DFT results

crystal  space group  method  width of hyperbolic range [eV]  mean interband ε2 from 800 to 2500 nm
Cu3IrSc4  P4/mmm, tetragonal  r²SCAN  0.00  22
Ni2YGe  R-3m, rhombohedral  r²SCAN  0.00  20
Zn8Pd4Y  I4/mmm, tetragonal  r²SCAN  0.00  38
Ga2CuRhLa  I-4m2, tetragonal  r²SCAN  0.00  40
La2RuAuIn  P21/m  r²SCAN  0.00  39
GaIr4Ca2P3  P-4m2, tetragonal  r²SCAN  0.04  38
ordered YGa1.5Al1.5  R-3m, rhombohedral  r²SCAN  0.00  58
Au4InGeSb2  Fmmm  r²SCAN  0.00  36